GaInTe2, neutral In monovacancy (V_In) (site 2 of 2) in a sheet, 36-atom simulation cell
functional: PBEsol
remark: doubtful
work function: 5.37 eV

monoclinic NiPdSi2 (001) surface in P2_1, slab thickness = 9.3 Å
functional: PBEsol
work function: 4.58 eV

hexagonal TiP (11-20) surface in P6_3/mmc, slab thickness = 8.6 Å
functional: LDA
work function: 4.51 eV

IrW, (100)-oriented film, thickness of about 11 Å, with substitution of the outermost Ir by Ru
functional: LDA
work function: 5.06 eV